First-principles data

Compound & Symmetry & Method & Absorptive part of the interband relative permittivity at 3 eV & Absorptive part of the interband relative permittivity at 5 eV \\
\hline
FeSiP6 & C2/m & r2SCAN & 18 & 20 \\